crystal & case & theory & remark & result \\
\hline
α-cristobalite SiO2(101) with 2.4 OSiMe3 and 2.4 OH per nm² & C atom (in C10H10Ni; bonded to H and 2 C, and to Si of the surface) of reacted NiCp2 (turned into C11H13Ni (with CH3 from the slab, on Si)), coverage 0.61 per nm² & HSE06 ΔSCF on r2SCAN+rVV10 geometries & not checked against measurements; one of several forms of this termination; other products may be lower & ΔE$_B$(C 1s) relative to C bound to 4 H in CH$_4$(g) -2.24 eV \\
bare (110)-oriented copper surface & C atom (in C2H6Al; bonded to 3 H and Al, and to Cu of the surface) of the adsorbed product of the step AlMe3 → AlMe2* + Me*, coverage 0.93 per nm² & r2SCAN ΔSCF on r2SCAN+rVV10 geometries & not checked against measurements; the product may have lower forms & vacuum-referenced C 1s BE shift (adsorbate-free substrate's work function added) from the vapor-phase AlMe3 value for C with bonds to 3 H and Al -1.30 eV; initial-state part of the C 1s shift (relative to C bonded to 3 H and Al in gaseous AlMe3, after adding the adsorbate-free surface's work function) 1.43 eV; final-state (screening) part of the C 1s shift (relative to C bonded to 3 H and Al in gaseous AlMe3, after adding the adsorbate-free surface's work function) -2.73 eV \\